{"compound": "orthorhombic GaIn5P2Sb4", "space_group": "Pmm2, #25", "system": "Sn(In) center (site 4 of 5), sublattice concentration 1/10", "method": "PBEsol", "remark": "doubtful: it includes the strain energy of another functional's geometry", "substitution energy [eV]": 0.5}
{"compound": "Ti2CSb", "space_group": "P63/mmc", "system": "(11-20) surface, 8.0 Å film", "method": "r²SCAN", "surface energy [J/m²]": 1.7}
{"compound": "Sc6FeTe2", "space_group": "P-62m", "system": "Mn substituting for Fe, 16.7% Mn", "method": "PBEsol", "unit-cell parameter a [Å]": 7.614, "c lattice constant [Å]": 3.742, "⟨d⟩ from the doped site to its 6 NNs [Å]": 2.597, "ΔV_atom/V_atom [%]": 0.144}
{"compound": "cubic GaOSc3", "space_group": "Pm-3m, #221", "system": "S(O) center, sublattice concentration 1/7", "method": "vdW-DF2", "remark": "doubtful: it includes the strain energy of another functional's geometry", "substitution energy [eV]": 4.4}
{"compound": "monoclinic CdS2Zn", "space_group": "Cm, #8", "system": "Bi(Cd) center (site 1 of 2), sublattice concentration 1/8", "method": "HSE06", "calculated maximum gap around the Fermi energy [eV]": 1.364, "calculated E_gap (HOMO-LUMO) [eV]": 0.822, "total magnetization of the cell [μ_B]": 1, "maximum local spin moment [μ_B]": 0.288}
{"compound": "tetragonal CdHgMg2Se4", "space_group": "I-42m, #121", "system": "Bi(Hg) center, sublattice concentration 1/4", "method": "AM05", "calculated maximum gap around the Fermi energy [eV]": 1.033, "calculated E_gap (HOMO-LUMO) [eV]": 0.000}
{"compound": "cubic Cr4HfZr", "space_group": "F-43m, #216", "system": "Mo(Cr) center, sublattice concentration 1/16", "method": "BEEF-vdW", "density of states N(E) averaged over approximately E_F ± 0.4 eV [states/eV per atom]": 0.829}
{"compound": "rhombohedral Ir2PdY4", "space_group": "R-3m, #166", "system": "(10-11) slab, film 12.3 angstroms in thickness", "method": "optB88-vdW", "electron work function [eV]": 3.1}